Computed values

When Sn2ZrTiO6 in Pmm2 (+2% uniaxial strain along [001]) is calculated with PBE (remark: doubtful), the hole mass (harmonic mean over directions) is 0.567 m_e. We ran r2SCAN on a sheet of HfZrS4 (on the lattice of HfTiS4) and found that its hole mass (harmonic mean over directions) is 0.255 m_e. We ran PBEsol on CsKGe2Cl6 in P4/mmm (on the lattice of CsRbGe2Cl6) and found that its hole mass (harmonic mean over directions) is 0.059 m_e. When beta-NaS in P63/mmc (-1.5% biaxial strain in the (11-20) plane) is calculated with PBE+D3 (remark: doubtful), the hole mass (harmonic mean over directions) is 0.933 m_e. When W2MoO9 in Cmmm (+1.5% shear strain between [001] and [010]) is calculated with PBEsol (remark: doubtful: the gap is so narrow that the bands may be inverted), the hole mass (harmonic mean over directions) is 1.843 m_e. We ran LDA on AgNCO in R3m (on the lattice of NaNCO) and found that its hole mass (harmonic mean over directions) is 1.129 m_e. We ran GLLB-SC on half-Heusler TaFeSb and found that its hole mass (harmonic mean over directions) is 0.909 m_e. When Mg3Zn5S8 in Pm (+2% biaxial strain in the (100) plane) is calculated with LDA, the hole mass (harmonic mean over directions) is 0.484 m_e, the energy relative to the unstrained cell is 5.608 meV/atom and the mean in-plane stress, positive in tension is 2.348 GPa. We ran PBEsol on SnGe3O8 in Cmmm (-3% uniaxial strain along [001]) and found that its hole mass (harmonic mean over directions) is 1.428 m_e. When Li8SiGeO8 in Amm2 is calculated with GLLB-SC (remark: doubtful), the hole mass (harmonic mean over directions) is 4.051 m_e. When TiSiC2 in P63mc (+0.8% biaxial strain in the (11-20) plane) is calculated with SCAN, the hole mass (harmonic mean over directions) is 1.502 m_e, the energy relative to the unstrained cell is 2.002 meV/atom and the mean in-plane stress, positive in tension is 3.419 GPa. We ran LDA on HfZr2TiO8 in Pm and found that its hole mass (harmonic mean over directions) is 2.401 m_e. We ran LDA on Li7TaSe6 in R3 and found that its hole mass (harmonic mean over directions) is 0.330 m_e. We ran WC on GeZnO2 in Pmc21 and found that its hole mass (harmonic mean over directions) is 0.952 m_e. We ran PBEsol+U on Pb2HfTiO6 in P4mm (-0.75% biaxial strain in the (100) plane) and found that its hole mass (harmonic mean over directions) is 0.524 m_e, its energy relative to the unstrained cell is 1.075 meV/atom and its mean in-plane stress, positive in tension is -1.763 GPa. When A-type La2O3 is calculated with PBE (remark: doubtful), the hole mass (harmonic mean over directions) is 1.898 m_e. When La3YO6 in P3m1 (+1% biaxial strain in the (0001) plane) is calculated with PBEsol (remark: doubtful), the hole mass (harmonic mean over directions) is 3.106 m_e. When LuGa2AlO6 in R3 is calculated with r2SCAN, the hole mass (harmonic mean over directions) is 2.643 m_e. When Hf2GeSiO8 in Cmm2 (+5.4% shear strain between [001] and [100]) is calculated with PBEsol, the hole mass (harmonic mean over directions) is 2.054 m_e, the energy relative to the unstrained cell is 11.17 meV/atom and the shear stress is 6.283 GPa. We ran TPSS on HfWO5 in Pmn21 (at 16 GPa) (remark: doubtful) and found that its hole mass (harmonic mean over directions) is 1.527 m_e. We ran WC on Y2InGaO6 in R3 (remark: doubtful) and found that its hole mass (harmonic mean over directions) is 2.518 m_e. When BaPbZr2O6 in Amm2 is calculated with PBE, the hole mass (harmonic mean over directions) is 1.624 m_e. We ran GFN1-xTB (tight binding) on 4H-GeC in P63mc and found that its hole mass (harmonic mean over directions) is 0.569 m_e. When ScAl3O6 in R-3 is calculated with PBEsol (remark: doubtful), the hole mass (harmonic mean over directions) is 1.259 m_e. When Zn4TeSSe2 in P3m1 is calculated with LDA, the hole mass (harmonic mean over directions) is 0.260 m_e. We ran PBE on InAlZnO4 in R3m (-1% biaxial strain in the (0001) plane) and found that its hole mass (harmonic mean over directions) is 2.191 m_e, its energy relative to the unstrained cell is 2.100 meV/atom and its mean in-plane stress, positive in tension is -2.757 GPa. When Mg2Cd2STe3 in Pmm2 is calculated with PBEsol, the hole mass (harmonic mean over directions) is 0.538 m_e. We ran r2SCAN on cubic perovskite AlBiO3 (at 5 GPa) (remark: doubtful) and found that its hole mass (harmonic mean over directions) is 1.187 m_e. We ran r2SCAN on WS3 in P21/c and found that its hole mass (harmonic mean over directions) is 1.474 m_e. When Ga3AlN4 in Cm is calculated with WC, the hole mass (harmonic mean over directions) is 0.481 m_e. We ran PBE on β-Si3N4 (-1.5% biaxial strain in the (0001) plane) and found that its hole mass (harmonic mean over directions) is 0.992 m_e, its energy relative to the unstrained cell is 8.373 meV/atom and its mean in-plane stress, positive in tension is -8.382 GPa. When Ba2ScTaO6 in P4/mmm is calculated with MS2, the hole mass (harmonic mean over directions) is 1.630 m_e.